Calculated properties

At the HISS level, the niobium cobalt silicide NbCo6Si5 [Cmmm, orthorhombic] (at 6 GPa) shows a density of states within about 0.4 eV of the Fermi level of 0.230 states/eV per atom. According to rVV10, TiVS4 [P-3m1] has a formation energy of -1.19 eV per atom.